Computed values

Within DFT-r2SCAN, an O atom (bonded to 2 Ga and 1 Zn; 2.82 Å from the defect) at an O vacancy holding one H (charge +1; as H on metal; the missing O was bonded to 3 Ga; nearest metals Ga at 1.6 Å, Ga at 2.7 Å, Ga at 3.2 Å, Ga at 3.4 Å and Zn at 3.4 Å) in Ga-Zn-O in the amorphous phase (Ga:Zn at. ratio 2:1) (remark: not checked against measurements; a learned potential made the glass; without the cell's charged background, about 0.2 eV higher per unit of positive charge; with the core hole its sign may differ) is found to have an O 1s binding energy shift without final-state effects, relative to the O average in the defect-free film of -0.29 eV and an initial-state O 1s core-level binding energy shift relative to the same atom in the defect-free structure of -0.01 eV.

An O atom (bonded to 2 In and 1 Ga; 3.74 Å from the defect) at interstitial H (charge +1; as a hydroxyl; nearest metals Ga at 2.3 Å, In at 2.5 Å, Ga at 2.8 Å, In at 2.9 Å and Zn at 3.0 Å) in amorphous multicomponent oxide with In, Ga and Zn cations in a mole ratio of 5:1:3 was studied in DFT-r2SCAN (remark: not checked against measurements; a learned potential made the glass; includes a lasting rearrangement of the glass; without the cell's charged background, about 0.2 eV higher per unit of positive charge; with the core hole its sign may differ), where its O 1s binding energy shift without final-state effects, relative to the O average in the defect-free film equals 0.03 eV and its initial-state O 1s core-level binding energy shift relative to the same atom in the defect-free structure equals 0.27 eV.